crystal, system, method, remark, reactant adsorption energy (negative if bound) [eV], relative energy of the product (separated reactants = 0) [eV], product energy relative to the separated reactants at the best site found [eV]
"hydroxylated α-cristobalite SiO₂(101) (4.9 OH/nm², single silanols)", "etch step (*O)3SiF + HF(g) → (*O)2SiF2 + *OH (HF breaking the Si-O back bond; biaxially strained by -2%), A_cell = 1.57 nm²", HSE06-D3(BJ)//r2SCAN+rVV10, not checked against measurements, -0.63, 0.26, -0.31